First-principles data

According to r²SCAN, the In_{Ru} defect in Al₂CuIrRu₂ in P4/mmm (on 1 of 8 sublattice sites) has a mean density of states in a window of roughly ±0.4 eV centred on EF of 0.743 states/eV per atom.